Relaxed structures from a DFT study of these cases:
- an O vacancy with 2 La in place of 2 Hf beside it near the interface of orthorhombic HfO2(100) on amorphous SiO2
- an O vacancy near the interface of orthorhombic HfO2(100) on amorphous SiO2

They can include metastable forms and reference structures, such as a clean host or a free molecule. Learned potentials proposed many of the starting structures, and made any amorphous part.

A periodic cell (Hf48La2O173Si37, charge +2), relaxed in HSE06:
260
Lattice="11.2608 0 0 0.0512 11.2991 0 0 0 25.829" pbc="T T T"
O 11.155 10.246 0.044
O 6.728 1.1 0.134
O 2.861 6.024 0.118
O 4.937 7.679 0.212
O 9.286 1.932 0.306
O 0.341 6.775 0.285
O 7.247 8.871 0.267
O 4.882 4.168 0.405
O 2.445 10.932 0.371
Hf 2.412 1.852 0.923
Hf 9.081 4.13 0.937
Hf 1.091 4.968 0.91
Hf 3.551 9.302 1.029
Hf 4.617 5.899 1.241
Hf 11.253 8.579 1.16
Hf 6.813 10.711 1.237
Hf 5.899 2.813 1.327
Hf 10.434 0.628 1.426
Hf 8.2 7.4 1.38
O 4.239 1.63 1.767
O 8.762 10.737 1.759
O 10.867 3.747 1.854
O 6.547 6.221 1.866
O 1.857 8.454 1.869
O 2.026 3.428 2.402
O 7.677 3.356 2.412
O 5.316 10.097 2.379
O 0.946 1.131 2.453
O 9.887 7.935 2.534
O 3.222 5.61 2.627
O 8.852 5.625 2.579
O 4.157 7.926 2.632
O 6.486 1.043 2.713
O 11.009 10.212 2.668
O 0.724 6.171 2.943
O 5.303 4.023 3.02
O 7.486 8.672 2.982
O 3.02 10.728 3.028
O 9.785 1.654 3.117
Hf 4.597 0.546 3.566
Hf 0.274 2.878 3.585
Hf 7.029 5.136 3.614
Hf 2.415 7.336 3.567
Hf 9.245 9.694 3.679
Hf 5.636 8.604 3.929
Hf 7.939 1.843 3.995
Hf 3.427 4.096 3.966
Hf 10.267 6.321 3.993
Hf 1.266 10.883 3.96
O 3.482 2.006 4.431
O 10.314 4.267 4.525
O 5.814 6.546 4.474
O 1.269 8.796 4.494
O 8.108 11.097 4.546
O 0.525 1.336 5.037
O 7.299 3.603 5.046
O 9.555 8.122 5.042
O 5.066 10.365 5
O 2.757 5.852 5.088
O 1.671 3.597 5.17
O 8.438 5.859 5.206
O 3.951 8.101 5.244
O 10.677 10.395 5.25
O 6.204 1.335 5.291
O 4.672 4.297 5.692
O 0.168 6.561 5.733
O 6.952 8.848 5.668
O 2.444 11.083 5.724
O 9.145 2.07 5.774
Hf 2.307 1.847 6.217
Hf 4.563 6.367 6.222
Hf 0.105 8.655 6.215
Hf 6.858 10.884 6.238
Hf 9.1 4.124 6.251
Hf 10.342 0.673 6.6
Hf 5.876 2.921 6.582
Hf 1.375 5.172 6.608
Hf 8.096 7.462 6.564
Hf 3.633 9.682 6.578
O 4.173 1.74 7.054
O 6.4 6.306 7.11
O 1.928 8.523 7.108
O 10.909 4.024 7.187
O 8.649 10.858 7.242
O 0.83 1.221 7.634
O 9.889 8.01 7.639
O 5.404 10.234 7.603
O 7.645 3.492 7.714
O 3.149 5.714 7.661
O 2.056 3.424 7.787
O 8.77 5.73 7.822
O 11.07 10.233 7.788
O 6.546 1.202 7.943
O 4.254 8.004 7.871
O 5.304 4.038 8.338
O 0.782 6.261 8.388
O 7.505 8.558 8.358
O 3.046 10.81 8.374
O 9.738 1.804 8.49
Hf 4.726 0.668 8.778
Hf 6.928 5.286 8.845
Hf 9.315 9.709 8.834
Hf 0.264 2.913 8.865
Hf 2.478 7.502 8.854
Hf 3.487 4.124 9.184
Hf 10.162 6.5 9.155
Hf 1.203 10.876 9.238
Hf 7.891 2.047 9.3
Hf 5.665 8.667 9.267
O 1.163 8.777 9.644
O 3.671 2.099 9.671
O 5.626 6.583 9.722
O 10.442 4.443 9.942
O 8.139 11.152 10.028
O 0.67 1.374 10.235
O 2.757 5.9 10.219
O 9.504 8.221 10.241
O 5.075 10.493 10.195
O 1.675 3.659 10.332
O 10.664 10.472 10.33
O 7.23 3.807 10.365
O 8.394 5.995 10.369
O 6.149 1.484 10.619
O 3.876 8.207 10.64
O 11.194 6.693 11.009
O 6.838 8.868 11.008
O 8.961 2.335 11.125
O 4.579 4.273 11.087
O 2.081 10.711 11.237
Hf 1.139 5.248 11.382
Hf 0.072 8.794 11.432
O 8.446 11.036 11.44
Hf 9.009 4.33 11.453
Hf 4.407 6.394 11.455
La 2.622 1.692 11.603
Hf 6.433 10.833 11.609
Hf 8.133 7.528 11.842
La 10.425 0.889 11.995
Hf 5.973 3.004 12.02
O 6.346 6.242 12.16
O 1.684 8.268 12.37
O 10.963 3.97 12.489
Hf 3.19 9.498 12.525
O 9.796 8.188 12.846
O 2.403 5.754 12.87
O 8.785 5.743 12.994
O 6.092 1.076 13.097
O 10.89 10.29 13.132
O 3.483 0.367 13.235
O 7.504 3.708 13.216
O 5.332 10.078 13.205
O 4.509 7.388 13.316
O 4.428 3.004 13.366
O 1.881 3.108 13.494
Si 6.057 7.019 13.623
O 7.218 8.098 13.588
Si 4.936 0.23 13.934
Si 0.391 3.67 13.928
Si 10.248 9.145 14.09
Si 7.856 5.037 14.16
Si 3.275 3.272 14.429
O 2.688 9.514 14.45
O 10.917 2.358 14.518
Si 2.177 5.797 14.512
O 6.495 5.809 14.643
O 0.692 5.054 14.676
O 0.186 8.474 14.901
O 3.274 4.743 15.067
O 9.063 9.528 15.118
O 2.264 7.107 15.398
Si 1.732 8.649 15.378
O 4.973 0.506 15.537
O 3.008 2.147 15.541
O 8.779 4.88 15.474
O 0.308 0.18 15.933
Si 10.977 1.67 16.032
O 9.435 1.561 16.456
Si 4.238 1.651 16.465
O 9.331 7.302 16.464
O 5.135 3.008 16.58
Si 9.024 8.891 16.633
Si 9.351 5.722 16.77
O 1.583 9.351 16.848
O 0.537 2.703 16.965
O 10.781 5.068 17.132
Si 0.402 10.407 17.188
O 7.531 2.999 17.404
O 7.6 9.114 17.396
O 10.235 9.647 17.404
Si 8.745 2.065 17.832
Si 6.066 3.483 17.822
O 3.752 1.248 17.951
Si 11.119 3.755 18.023
O 8.56 5.451 18.123
O 6.051 5.055 18.206
O 0.567 0.086 18.466
O 8.253 0.78 18.64
O 9.843 2.952 18.626
Si 6.976 8.848 18.896
Si 7.289 5.738 19.044
O 5.609 2.631 19.105
O 0.789 4.173 19.248
O 5.378 8.983 19.206
O 7.266 7.316 19.252
Si 4.298 1.75 19.418
O 1.222 6.781 19.598
O 0.692 9.328 19.843
O 7.716 9.863 19.908
Si 0.305 10.871 19.979
Si 8.494 11.264 20.019
O 4.756 0.458 20.23
Si 1.172 5.323 20.302
O 10.026 10.992 20.342
O 3.322 2.598 20.402
O 3.07 8.506 20.449
O 7.473 5.03 20.475
Si 1.508 8.117 20.47
Si 4.655 8.668 20.641
O 2.648 5.054 20.859
O 1.065 0.389 21.087
O 7.911 0.896 21.196
O 5.084 4.34 21.191
O 5.264 7.345 21.345
Si 3.578 3.877 21.402
O 0.197 5.406 21.601
Si 6.571 4.568 21.732
Si 4.694 0.077 21.803
O 4.974 9.793 21.764
O 0.882 7.9 21.95
O 7.157 3.19 22.298
O 3.275 0.416 22.425
Si 7.23 1.598 22.441
Si 1.699 0.638 22.537
O 5.787 0.909 22.648
Si 0.398 6.563 22.736
O 6.49 5.693 22.895
Si 5.495 6.971 22.901
O 3.361 3.675 22.999
O 1.391 2.119 23.115
O 4.092 6.701 23.636
O 10.317 6.688 23.62
O 1.205 10.877 23.645
O 6.218 8.175 23.738
O 8.147 1.375 23.766
O 1.601 6.266 23.762
Si 2.502 2.844 24.088
Si 2.801 6.968 24.6
O 3.313 1.754 24.94
O 2.646 8.49 25.124
Si 7.933 1.929 25.24
Si 10.139 6.428 25.22
Si 5.887 8.691 25.208
Si 1.137 11.079 25.225
O 1.861 3.579 25.449
O 10.633 4.784 25.493
O 7.433 3.426 25.595
O 5.213 10.116 25.584
O 0.589 1.245 25.756
O 8.601 5.896 25.804
O 9.649 7.978 25.807
